{"formula": "IrHgSe4", "sg": "P2/m", "xc": "DFT-PBEsol", "average nearest-neighbor distance at the 3-coordinate Se site [angstrom]": 2.544}
{"formula": "monoclinic ordered In₀.₆₂₅Ga₀.₃₇₅Se", "sg": "Pm", "xc": "DFT-PBEsol", "average nearest-neighbor distance at the 3-coordinate Se site [angstrom]": 2.618}
{"formula": "monoclinic Al1 Se4 W1", "sg": "C2/m", "xc": "DFT-r2SCAN", "average nearest-neighbor distance at the 3-coordinate Se site [angstrom]": 2.560}
{"formula": "monoclinic ordered Al₀.₅Ga₀.₅Se", "sg": "Cm", "xc": "HSE06+D3", "average nearest-neighbor distance at the 3-coordinate Se site [angstrom]": 2.454}
{"formula": "monoclinic calcium selenite (CaSeO₃)", "sg": "P2₁/c", "xc": "DFT-PBEsol", "average nearest-neighbor distance at the 3-coordinate Se site [angstrom]": 1.723}
{"formula": "monoclinic Cr1 Pd1 Se4", "sg": "P2/m", "xc": "r2SCAN+rVV10", "average nearest-neighbor distance at the 3-coordinate Se site [angstrom]": 2.510}
{"formula": "monoclinic Pd1 Se6 V2", "sg": "C2/m", "xc": "r2SCAN+D3(BJ)", "average nearest-neighbor distance at the 3-coordinate Se site [angstrom]": 2.487}